Simulation summary

GGA-PBEsol gives Zr_Y (next to 1 Sc, 8 Y and 4 Zn) in tetragonal Y₂ScZn intermetallic (P4mm) (1 out of 16) a near-Fermi-level density of states (DOS, window half-width ≈ 0.4 eV) of 1.242 states/eV per atom.
optPBE-vdW predicts that Sc_Ti in cubic Ti₃Sn intermetallic (Pm-3m) (16.7% Sc doping) has a near-Fermi-level density of states (DOS, window half-width ≈ 0.4 eV) of 1.507 states/eV per atom.
GGA-PBEsol predicts that Cu substituting for Pd in PtPd3In4 (R3) (1 in 12) (remark: doubtful) has a near-Fermi-level density of states (DOS, window half-width ≈ 0.4 eV) of 0.227 states/eV per atom.
GGA-PBEsol predicts that the (110) surface plane of tetragonal Ru₄FeGa₅ intermetallic (P4/mmm) (thickness t = 6.3 Å) has a mean NN distance of 2.519 Å, a vertical distance between the film's topmost and bottommost nuclei of 4.468 Å and a smallest interatomic separation of 2.418 Å.